DFT results

Formula  Symmetry  Case  Method  Remark  Result
BaNi<sub>2</sub>P<sub>2</sub>  #139  at 3 GPa  HSE  -  volume 17.7 Å³/atom
SrCrF<sub>6</sub>  #149  on the lattice of SrMoF6  GGA-PBEsol  without LO-TO splitting  highest zone-center phonon frequency 586 cm-1
ZrTe<sub>2</sub>Se  #11  -  r2SCAN+D3(BJ)  -  mean distance from Se to its 4 nearest neighbours 2.795 Å
RaCd<sub>2</sub>As<sub>2</sub>  #164  -  r²SCAN  -  hole mass (harmonic mean over directions) 0.107 m_e